Simulation summary

compound, symmetry, case, method, result, lab value
ordered MoS1.5Te0.5, "Imm2, no. 44", "biaxial ε_∥ = +1.5%, (010) plane", PBE+D3(BJ), mean electron mass 0.59 m_e, -
ordered Sc0.75In0.25N, "C2/m, no. 12", "biaxial ε_∥ = +1.5%, (001) plane", DFT-PBE, volume 12.2 Å³/atom, -
Ga2ScB3N6, "P3m1, no. 156", -, PET-MAD-S 1.6 (machine-learned potential), energy of formation -0.67 eV/atom, -
ordered AlP0.5As0.5, "P-4m2, no. 115", -, DFT (LDA), calculated band gap 1.16 eV, -
simple cubic Bi, "Pm-3m, no. 221", -, DFT-PBEsol, density of states within about 0.2 eV of the Fermi level 0.579 states/eV per atom, -
ScInO3, R32, -, DFT (r2SCAN), bulk modulus 184 GPa, -
ordered InP0.25Sb0.75, "P-4m2, no. 115", -, DFT-PBEsol, shear modulus (Hill average) 22.51 GPa; Young's modulus (Hill average) 58.23 GPa; elastic constant C11 81.70 GPa; elastic constant C12 22.80 GPa; elastic constant C13 36.85 GPa; elastic constant C33 66.64 GPa, -
ilmenite TiFeO3, -, "+2.4% (0001) biaxial strain, out-of-plane dimension fixed", DFT (LDA), "density of states within about 0.2 eV of the Fermi level 0.395 states/eV per atom; spin polarisation near the Fermi level -100 %; largest spin moment on one atom 3.692 μB; energy relative to the unstrained cell 18.97 meV/atom; mean in-plane stress, positive in tension 12.17 GPa", "unstrained TiFeO3 (ilmenite, R-3): ordered moment = 4 μB (for Fe)"